Calculated properties

Crystal, System, Functional, Remark, Reaction barrier measured from the free molecule and the empty glass [eV], Activation energy relative to the molecule's lowest-energy state next to the bond [eV]
amorphous SiO2 with one OH group per six Si atoms (Si36O75H6 model), "reaction Si-OH + HF → Si-F + H2O of one molecule with one Si-OH bond, mean over 3 typical bonds", PBE0-D3(BJ) on r2SCAN+rVV10 geometries, "barely checked against measurements; the glass is a bond-switching model; probably about 0.2 eV too low, to judge by coupled cluster on molecules; at some sites a higher saddle may lie on the way", 0.75, 1.20